Simulation summary

r2SCAN meta-GGA predicts that the (101) orthorhombic Ti4GeSi7 surface (No. 24) (top layer half a layer of Ti, then Si and Ge) has a work function Φ of 3.9 eV.
r2SCAN meta-GGA predicts that the (110) orthorhombic Tb3Tl5 surface (No. 63) (top layer Tl, then Tb) has a work function Φ of 3.8 eV.
r2SCAN meta-GGA gives the (0001) hexagonal Ti2Sn surface (No. 194) (top layer Ti, then TiSn) a work function Φ of 3.0 eV.
r2SCAN+rVV10 gives the (021) orthorhombic NbSe5 surface (No. 63) (top layer half a layer of Se, then half a layer of Se and Se) a work function Φ of 4.7 eV.
r2SCAN meta-GGA predicts that the (110) cubic Zr3Al2O surface (No. 213) (top layer 2 Zr, then 2 Al) has a work function Φ of 3.7 eV.
r2SCAN meta-GGA predicts that the (100) surface of Cr4As3 (Cm) (ending in As over Cr) has a work function Φ of 4.9 eV.
r2SCAN meta-GGA gives the (10-11) hexagonal SrAg2Al3 surface (No. 191) (top layer half a layer of Ag, then SrAl2) a work function Φ of 3.5 eV.
r2SCAN meta-GGA predicts that the (100) surface of TiMnPd6 (P4/mmm) (ending in 4 Pd over TiMnPd2) has a work function Φ of 4.8 eV.
r2SCAN+rVV10 predicts that the (100) monoclinic BaAgAuBi2 surface (No. 11) (top layer Bi, then AgBi) has a work function Φ of 4.0 eV.
r2SCAN meta-GGA gives the (001) tetragonal MnCoAl2 surface (No. 123) (top layer 2 Al, then MnCo) a work function Φ of 3.4 eV.
r2SCAN meta-GGA predicts that the (110) WAlB MAB phase surface (top layer half a layer of Al, then B) has a work function Φ of 4.6 eV.
r2SCAN meta-GGA gives the (100) surface of BaPtSi3 (I4mm) (ending in BaPtSi3 over BaPtSi3) a work function Φ of 3.5 eV.
r2SCAN meta-GGA gives the (0001) hexagonal CsK2 surface (No. 194) (top layer Cs, then K) a work function Φ of 2.0 eV.
r2SCAN meta-GGA predicts that the (011) orthorhombic Ca3Zn9Al2 surface (No. 71) (top layer half a layer of Zn, then Zn and CaZnAl) has a work function Φ of 3.8 eV.
r2SCAN meta-GGA gives the (10-11) surface of Sc3As2Te (P63/mmc) (ending in Te (out of AsTe) over Sc (out of 3 Sc), Sc, As (out of AsTe) and As) a work function Φ of 4.2 eV.
r2SCAN meta-GGA predicts that the (101) orthorhombic YRh4Si2 surface (No. 62) (top layer Si, then Rh) has a work function Φ of 4.4 eV.